At the r2SCAN+U level, Zn5Be4Fe3Si6O24 [P1] shows a volume of 11.2 Å³ per atom.
According to HSEsol, BeHgSi$_{2}$As$_{4}$ [I$\bar{4}$] has a net magnetic moment of 0.00 μB per atom.
At the r2SCAN meta-GGA level, Y$_{7}$ScO$_{12}$ [C2/c] shows a net magnetic moment of 0.00 μB per atom.
According to r2SCAN meta-GGA, Pb$_{3}$BiNiNb$_{3}$O$_{13}$ [Cc] has a largest atomic moment of 1.63 μB, a magnetisation of 0.00 T and a lead of parallel spins over the best other order of -3 meV per magnetic atom.
At the r2SCAN meta-GGA level, BaZnSi$_{5}$ [Pnma] shows a root-mean-square Fermi velocity of 3.72 10⁵ m/s, a plasma frequency along a of 0.52 eV, a plasma frequency along b of 2.28 eV and a plasma frequency along c of 0.86 eV.
According to r2SCAN+rVV10, LiGe$_{3}$As$_{3}$ [C2/m] has a net magnetic moment of 0.00 μB per atom.
According to isotropic Eliashberg theory in r2SCAN, Hf$_{6}$NbN$_{8}$ [Fm$\bar{3}$m] has a superconducting temperature by isotropic Eliashberg theory of 12.4 K.
At the r2SCAN meta-GGA level, NaLaCo$_{4}$P$_{4}$ [P4/mmm] (remark: the magnetic order is undecided) shows a largest atomic moment of 0.58 μB, a magnetisation of 0.19 T, a size of the spin polarisation at Fermi level of 14 % and a lead of parallel spins over the best other order of 0.0 meV per magnetic atom.